First-principles data

elpasolite Rb2NaScF6 / SevenNet-l3i5 (machine-learned potential) / heat of formation: -3.37 eV per atom
Y2ScAlO6 (P-6m2, No. 187) / DFT (PBEsol) / calculated Eg: 3.10 eV